DFT results

Within r2SCAN, substitutional Mn at the Σ5(310)[001] symmetric tilt grain boundary in fcc Cu (40-site bicrystal, 3.6 Å wide at its narrowest, GBs every 12 Å, one Mn atom per 0.20 nm² of GB, strained along the GB normal at 0 K with lateral lattice constants fixed, ε = 0 at the pristine bicrystal length, positive = tensile) is found to have a normal stress (at 0% strain) of -0.8 GPa, a normal stress (at 3% strain) of 4.4 GPa, a normal stress (at 6% strain) of 8.6 GPa, a normal stress (at 9% strain) of 12.2 GPa, a normal stress (at 12% strain) of 15.4 GPa and a normal stress (at 15% strain) of 17.7 GPa.